{"formula": "Ru(0001) (clean surface)", "case": "surface Ru atom (bonded to 9 Ru, and to 2 C of the adsorbate; 0.1 Å above the adsorbate-free surface's top heavy atom) beside intact adsorbed acetylacetone (enol), coverage 0.99 per nm²", "xc": "RPBE ΔSCF on r2SCAN+rVV10 geometries", "remark": "its lab check passed, but had no case like this", "Ru 3d5/2 binding energy (referenced to the Fermi level, calibrated to one measured line) [eV]": 279.73, "Ru 3d5/2 chemical shift referenced to the substrate's own Ru 3d5/2 line [eV]": -0.27}
{"formula": "pristine RuAl (110) facet", "case": "surface Ru atom (bonded to 6 Al and 4 Ru, and to C and O of the adsorbate; 0.1 Å above the adsorbate-free surface's top heavy atom) beside reacted HCOOH (split into CHO2 (on Al and Ru) and H (on Ru)), coverage 1.00 per nm²", "xc": "r2SCAN ΔSCF on r2SCAN+rVV10 geometries", "remark": "its lab check passed, but had no case like this; its calibration, in a metal, may not carry over; other products may be lower", "Ru 3d5/2 binding energy (referenced to the Fermi level, calibrated to one measured line) [eV]": 278.74}